vacuum-separated HfO$_2$ (100) slab containing 7 cation planes and constructed from the tetragonal structure (space group P42/nmc), Miller indices referred to a 3.6 × 3.6 × 5.2 Å cell, clean surface | r2SCAN+rVV10 (remark: not checked against measurements; the k-mesh can miss a band edge) | ionisation energy (mean of both faces): 5.66 eV | electron affinity (mean of both faces): 1.60 eV | calculated band gap (counting any surface states): 4.06 eV